Computed values

Pt₈Al₂Si (space group P1̄, No. 2), Cu-for-Pt substitution (10-fold site), 1-in-24 replacement | GGA-PBEsol | D(E) averaged from about 0.4 eV below to about 0.4 eV above EF: 0.407 states/eV per atom